{"compound": "RuNiSi (ruthenium nickel silicide)", "space_group": "P-62m, No. 189", "system": "(10-10) face, 17.3-Å-thick slab", "method": "r2SCAN", "surface energy [J/m2]": 2.2}
{"compound": "ordered CuInS1.5Se0.5", "space_group": "C2, No. 5", "system": "Se_S^{0} defect (site 1 of 2), supercell size: 32 atoms, reference: pure elements", "method": "r2SCAN+D3(BJ)+SOC", "remark": "doubtful: it includes the strain energy of another functional's geometry", "defect formation energy [eV]": 0.4}